Within hybrid DFT (HSE06), NbRh3 [P63/mmc, hexagonal] (r2SCAN-relaxed structure) is found to have a ballistic conductance per area (across the (0001) plane) of 0.799 ×10¹⁵ S/m², a ballistic conductance per area (across the (10-10) plane) of 0.706 ×10¹⁵ S/m², a ballistic conductance per area (across the (11-20) plane) of 0.702 ×10¹⁵ S/m² and a ballistic conductance per area (across the (10-11) plane) of 0.840 ×10¹⁵ S/m².
Within HSE06 on r2SCAN geometries, an H atom (neighbours Zn at 1.65 Å (which has 3 O), Zn at 2.11 Å (4 O); nearest O at 2.37 and 2.55 Å) with the most spin in its sphere at interstitial H (charge 0; as H on metal; nearest metals Zn at 1.6 Å, Zn at 2.1 Å, Zn at 2.8 Å, Zn at 3.2 Å and In at 3.3 Å) in amorphous In-Ga-Zn oxide (In:Ga:Zn = 1:1:2) (remark: a learned potential made the glass; the structure isn't a minimum in HSE06; this form is never the stable one in HSE06) is found to have a net s spin on the atom (in its PAW sphere) of 0.228 electrons.
gaseous CBrI (name: bromoiodomethylene) was studied in CCSD(T)//ωB97X-D3(BJ) (remark: not checked against measurements), where its vertical electron affinity equals 1.70 eV, its adiabatic electron affinity equals 2.07 eV and its anion vertical detachment energy equals 2.23 eV.
Within hybrid DFT (HSE06), an O atom (bonded to 4 Zr at 2.08 to 2.73 Å; 1.8 Å into the amorphous ZrO2 from the interface) in a stack of amorphous ZrO2 on amorphous Al2O3 (remark: one small model of the interface) is found to have an intrinsic-atomic-orbital (IAO) charge of O (ground state) of -0.82 e.
Substitutional Si on the Ga site (SiGa) in zinc-blende GaP [F-43m, cubic] (defects of charge +1 at 1 × 10²⁰ cm⁻³, no scattering by free electrons or holes) was studied in HSE06 (partly with r2SCAN force constants) + T-matrix and Boltzmann transport (remark: the same calculation in r2SCAN missed its lab check on dopants that give free carriers; the defect's scattering is probably a little low), where its lattice thermal conductivity at 300 K (with only the defect's force-constant change) equals 97.5 W/(m K).
An O atom (bonded to 3 In and 1 Zn; 3.31 Å from the defect) at an O vacancy (charge 0; the missing O was bonded to 1 In, 1 Ga and 1 Zn; nearest metals In at 1.6 Å, Ga at 1.7 Å, Zn at 1.8 Å, In at 3.7 Å and Zn at 4.0 Å) in a-InGaZnO4 at a low density of 4.75 g/cm³ was studied in DFT (r2SCAN) (remark: such values missed their lab check; a learned potential made the glass; the sign means little, as η is near 1), where its quadrupole coupling C_Q of ¹⁷O equals 2.31 MHz and its field-gradient asymmetry η equals 0.96.
a single Ta adatom at an A step (with a square microfacet) of Ru(0001) was studied in r2SCAN+rVV10 (remark: this method missed its lab check on barriers; the slab's magnetism may be an artefact), where its hopping barrier on the upper terrace equals 0.502 eV, its hopping barrier along the step's foot equals 0.966 eV, its barrier for descending the step by a hop, from its upper edge equals 1.190 eV, its Ehrlich-Schwoebel barrier by a hop (descent saddle less terrace saddle) equals 1.091 eV, its barrier for descending the step by exchange, from its upper edge equals 0.268 eV and its Ehrlich-Schwoebel barrier by exchange (descent saddle less terrace saddle) equals 0.168 eV.
the Σ55 (756)[11-2] symmetric tilt grain boundary in fcc Ir was studied in DFT (r2SCAN) (remark: not checked against measurements), where its work of separation to the crystal's plain, relaxed faces equals 4.01 J/m² and its work of cleaving the perfect crystal on the boundary's planes equals 5.57 J/m².
Within HISS, a Si monovacancy (VSi) in α-quartz SiO2 [P3221, trigonal] (μ_tot(q = 0) = 0 μB, μ_tot(q = -1) = 1 μB, q = 0 in a metastable atomic configuration) (remark: may be a broken-symmetry spin state; one charge is never the lowest (negative U); one vibration describes it poorly; such values missed their lab check) is found to have a Huang Rhys factor (charge 0, from the geometry of charge -1) of 110, an effective phonon energy (charge 0, along the 0/-1 configuration coordinate) of 17 meV, a Huang Rhys factor (charge -1, from the geometry of charge 0) of 47, an effective phonon energy (charge -1, along the 0/-1 configuration coordinate) of 31 meV and an emission width at 0 K (hole capture at charge -1) of 0.61 eV.
The reaction [C2H5O]* + RuCp2 → C5H5* + [C2H5O]Ru(C5H5) (RuCp2 = bis(cyclopentadienyl)ruthenium) at a full inhibitor layer of ethanol (bound by EtOH → C2H5O* + ½ H2; 4.7 per nm²) on bare Cu(111) (1.48 nm² cell, gas at 10 Pa) was studied in transition-state theory on rev-vdW-DF2//r2SCAN+rVV10 (remark: not checked against measurements; a lower path may exist; an inhibitor lifts off the surface, over an unknown barrier; from a constrained structure, not a true saddle; the true top may be higher; with estimated vibrations), where its log10 of the rate constant of the reaction from the adsorbed state in s⁻¹ (250 °C) equals -14.8.
The reaction Al-O + H2 → Al-H + H-O of one molecule with one Al-O bond in amorphous Al2O3 (at one 1.72 Å bond picked for a low transition state, with the attacked Al bonded to 4 O, and the leaving O to 3 Al at angles of 127° and 148° to the bond) was studied in r2SCAN+rVV10 (remark: barely checked against measurements; a learned potential made the glass; other bonds change too; probably about 0.2 eV too low, to judge by coupled cluster on molecules; the search is unsure in glasses with a metal; the attacked bond doesn't fully break; a higher saddle may lie on the way), where its activation barrier (from the molecule's lowest state beside the bond) equals 0.72 eV.
gaseous Zn(CH2tBu)Cl (name: chloro(neopentyl)zinc) was studied in ωB97M-V//ωB97X-D3(BJ), where its vertical ionization energy equals 9.97 eV.